Calculated properties

Ta8Ru3Cd in P4/mmm, #123 | BEEF-vdW | average volume per atom 17.5 Å^3/atom
zincblende MgSe | DSH | calculated minimum vertical band gap 4.505 eV | optical transition energy (median) 8.149 eV [experiment: band gap 4.0 eV (zincblende)]
AgCu4AuSn2 in Pmm2, #25 | PET-OMat-S (machine-learned potential) | lowest zone-center optical phonon frequency (negative if imaginary) 48.44 cm^-1
S in P21/c, #14, -3.6% [001] uniaxial strain, lateral dimensions fixed | rev-vdW-DF2 | CBM effective mass 0.72 mₑ
C11H13ClN2O in P-1, #2, [100] axis strained uniaxially by +0.5% | B3PW91 | calculated bandgap energy 4.57 eV
Cd3SnHgSe5 in R3m, #160 | WC | D(E) averaged from about 0.2 eV below to about 0.2 eV above E_F 0.162 states/eV per atom
In2Al2PSb3 in P4mm, #99 | DFT-PBEsol | D(E) averaged from about 0.2 eV below to about 0.2 eV above E_F 0.453 states/eV per atom
Li6TaBiO8 in Fmm2, -2% uniaxial strain along [010] | evGW0@r2SCAN | calculated bandgap energy 4.93 eV
MnFe4Pt3Co4 in Pmmm, #47 | DFT-PBEsol (remark: doubtful: it relaxed to a cell whose proportions differ from the given one's by over 8%) | average volume per atom 12.2 Å^3/atom
Ti2FeIr2CuGa2 in P-4m2, #115, under biaxial strain of -1% in the (001) plane | DFT-PBEsol | out-of-plane strain ε_⊥ for the (001) orientation 1.248 %
Ca5Ir3S12 in P-62m | DFT-PBEsol | D(E) averaged from about 0.4 eV below to about 0.4 eV above E_F 0.599 states/eV per atom
C14H12O8S4 in P-1, #2 | TPSSh | calculated bandgap energy 1.62 eV